Simulation summary

We ran transition-state theory on optB88-vdW//r2SCAN+rVV10 on the reaction O-H* + Ru(tmm)(CO)3 → O-Ru(CO)3(tmm·H)* (Ru(tmm)(CO)3 = tricarbonyl(trimethylenemethane)ruthenium) at a full inhibitor layer of butylphosphonic acid (bound by BuPO3H2 + OH* → PC4H10O3* + H2O; 3.4 per nm²) on amorphous SiO2 with 4.1 OH per nm² (1.45 nm² cell, gas at 10 Pa) (remark: not checked against measurements; a structure isn't fully relaxed; from a constrained structure, not a true saddle; one patch of a glass that a learned potential made; the final products' energy is unknown; the slab has a lower form; with estimated vibrations) and found that its log10 of the site-normalized net reaction rate in s⁻¹ at 150 °C, with competing channels neglected is -33.4, its log10 of the site-normalized net reaction rate in s⁻¹ at 250 °C, with competing channels neglected is -27.3 and its log10 of the site-normalized net reaction rate in s⁻¹ at 350 °C, with competing channels neglected is -23.2.
When a Zn atom (bonded to 4 O and 1 H; to 4 O without the defect; 1.84 Å from the defect) at an O vacancy holding one H (charge -1; as H on metal; the missing O was bonded to 2 Ga and 2 Zn; nearest metals Zn at 1.3 Å, Zn at 1.6 Å, Ga at 2.3 Å, In at 2.8 Å and Ga at 3.2 Å) in amorphous InGaZnO4 generated with a cooling rate of 3 K/ps is calculated with HSE06 on r2SCAN geometries (remark: such values missed their lab check; a learned potential made the glass; it may ionize in a larger cell; metals trap two of the electrons, and in HSE06 such forms are almost never as stable as charge +1), the ⁶⁷Zn C_Q is -10.5 MHz.
When a pair made of a H interstitial defect and a H interstitial defect in ferroelectric orthorhombic HfO2 (charge +1, spin 1/2, about C1 symmetry, nucleus: O with 1 H at 1.04 Å and 3 Hf at 2.11 to 2.32 Å, 1.04 Å from the atom with the most spin) is calculated with HSE06 (remark: this charge is never the stable one; the electron may be partly the host's own), the p-orbital spin population in the atom's PAW sphere is 0.072 electrons.